* wurtzite Al₀.₈₆B₀.₁₄N(0001) capacitor with short-circuited Cu(111) electrodes, 8 cation monolayers, chemically ordered with zigzag rows of the minor cation, single-domain state, abrupt contacts to fcc Cu strained onto the film: r2SCAN+rVV10 (remark: not checked against measurements) second in-plane principal strain ε_2 of the electrode lattice-matched to the film (tension positive) 5.8 %, first principal strain ε_1 of the electrode lattice-matched to the film (tension positive) 6.1 %